DFT results

[r2SCAN+rVV10] amorphous SiO2 surface bearing 4.1 OH groups per nm², dicarbonyl(methylcyclopentadienyl)(nitrosyl)molybdenum adsorbed, A = 1.45 nm² per cell (remark: one patch of a glass that a learned potential made; the slab has a lower form): supercell dipole moment change due to adsorption, positive when the positive end points to the vacuum = 0.32 e Å, adsorption-energy ZPE correction = 0.05 eV, harmonic adsorption entropy at 250 °C and 1 bar = -217 J/(mol K)
[r2SCAN+rVV10] a-Si3N4 surface bearing 4.3 NH2 groups and 4.3 NH groups per nm², Mo(CO)6 adsorbed, A = 1.16 nm² per cell (remark: one patch of a glass that a learned potential made; the slab has a lower form): supercell dipole moment change due to adsorption, positive when the positive end points to the vacuum = -0.31 e Å, adsorption-energy ZPE correction = 0.02 eV, harmonic adsorption entropy at 250 °C and 1 bar = -170 J/(mol K)
[r2SCAN+rVV10] bare Mo(110) slab, MoCl5 adsorbed, A = 1.12 nm² per cell (remark: a lower, reacted state exists): supercell dipole moment change due to adsorption, positive when the positive end points to the vacuum = -0.53 e Å, ΔΦ = 0.80 eV, adsorption-energy ZPE correction = 0.01 eV, harmonic adsorption entropy at 250 °C and 1 bar = -188 J/(mol K)